Computed values

Task: estimate the rev-vdW-DF2//r2SCAN+rVV10 result for H2 adsorbed on a full inhibitor layer of (diethylamino)trimethylsilane (bound by SiMe3(NEt2) + H* → SiC3H9* + C4H11N; 0.7 per nm²) on SiOCH, modeled as methylated amorphous SiO₂ with 2.8 Si-CH₃ and 1.4 OH per nm² (A = 1.45 nm² per cell) (remark: r2SCAN+rVV10 missed its lab check on layers' densities and losses; one patch of a glass that a learned potential made; the slab may have a lower form).
Answer: adsorption energy for molecular (undissociated) adsorption, negative if favourable -0.08 eV

Q: What does rev-vdW-DF2//r2SCAN+rVV10 give for MoO2Cl2 adsorbed on a full inhibitor layer of acetic acid (bound by AcOH → C2H3O2* + ½ H2; 5.6 per nm²) on bare TiN(100) (1.78 nm² cell) (remark: not checked against measurements; the adsorbed precursor is ionized, so this holds only at about one per cell)?
A: The adsorption energy for molecular (undissociated) adsorption, negative if favourable is -0.61 eV.

Q: What does optB88-vdW//r2SCAN+rVV10 give for dicarbonyl(methylcyclopentadienyl)(nitrosyl)molybdenum adsorbed on a full inhibitor layer of acetic acid (bound by AcOH + NH2* → C2H3O2* + NH3; 4.3 per nm²), less one molecule per cell, on amorphous Si3N4 with 4.3 NH2 and 4.3 NH per nm² (1.16 nm² cell) (remark: not checked against measurements; one patch of a glass that a learned potential made; the slab has a lower form)?
A: The adsorption energy for molecular (undissociated) adsorption, negative if favourable is -0.99 eV.

Q: What does r2SCAN+rVV10 give for (cyclopentadienyl)tris(dimethylamido)hafnium adsorbed on a full inhibitor layer of acetylacetone (enol) (bound by Hacac → C5H7O2* + ½ H2; 2.7 per nm²) on clean (111) surface of copper (A = 1.48 nm² per cell) (remark: not checked against measurements; the inhibitors move aside, over an unknown barrier)?
A: The adsorption energy for molecular (undissociated) adsorption, negative if favourable is -0.71 eV.

Q: What does ωB97M-V//r2SCAN+rVV10 give for H2 adsorbed on a full inhibitor layer of pyrrole (bound by pyrrole + OH* → C4H4N* + H2O; 2.7 per nm²) on a-Al₂O₃ (7.2 OH/nm²) (A = 1.11 nm² per cell) (remark: r2SCAN+rVV10 missed its lab check on layers' densities and losses; one patch of a glass that a learned potential made; the slab has a lower form)?
A: The adsorption energy for molecular (undissociated) adsorption, negative if favourable is -0.15 eV.

Task: estimate the optB88-vdW//r2SCAN+rVV10 result for tetrakis(dimethylamido)hafnium adsorbed on a full inhibitor layer of aniline (bound by aniline + OH* → C6H6N* + H2O; 3.6 per nm²) on wurtzite CoO(0001) with 5.7 bridging OH per nm² (a model of cobalt's native oxide) (1.40 nm² cell) (remark: not checked against measurements; this method nearly closes the oxide's gap).
Answer: adsorption energy for molecular (undissociated) adsorption, negative if favourable -1.03 eV

Task: estimate the r2SCAN+rVV10 result for H2 adsorbed on Ru(0001)-(2×2)-O (0.25 ML, hcp sites) (A = 1.01 nm² per cell) (remark: not checked against measurements).
Answer: adsorption energy for molecular (undissociated) adsorption, negative if favourable -0.70 eV

Q: What does rev-vdW-DF2//r2SCAN+rVV10 give for HfCl4 adsorbed on a full inhibitor layer of trimethoxy(propyl)silane (bound by Si(nPr)(OMe)3 → SiC5H13O2* + CH2O* + ½ H2; 2.0 per nm²), less one molecule per cell, on clean (110) surface of tungsten (A = 1.48 nm² per cell) (remark: not checked against measurements; the reference layer relaxed to a lower form)?
A: The adsorption energy for molecular (undissociated) adsorption, negative if favourable is -2.34 eV.

Task: estimate the rev-vdW-DF2//r2SCAN+rVV10 result for dimethylbis(methylcyclopentadienyl)hafnium adsorbed on a full inhibitor layer of butanethiol (bound by BuSH + OH* → C4H9S* + H2O; 3.3 per nm²), less one molecule per cell, on a-HfO₂ (6.7 OH/nm²) (A = 1.19 nm² per cell) (remark: not checked against measurements; one patch of a glass that a learned potential made).
Answer: adsorption energy for molecular (undissociated) adsorption, negative if favourable -0.83 eV

Task: estimate the rev-vdW-DF2//r2SCAN+rVV10 result for MoCl5 adsorbed on a full inhibitor layer of diethyl disulfide (bound by Et2S2 → 2 C2H5S*; 2.6 per nm²) on clean (110) surface of molybdenum (A = 1.54 nm² per cell) (remark: not checked against measurements; the adsorbed precursor is ionized, so this holds only at about one per cell).
Answer: adsorption energy for molecular (undissociated) adsorption, negative if favourable -1.97 eV